We ran PBE+D3(BJ) on a sheet of Hf2S3Se (Cm) (1 layer) and found that its hole effective mass (harmonic mean over directions) is 0.219 mₑ.
We ran PBE+D3(BJ) on a P dopant on a Te site (P_Te) in TaTe2 (P6_3/mmc, #194) (1 in 16) and found that its mean distance between the dopant and its 3 nearest neighbours is 2.455 Å.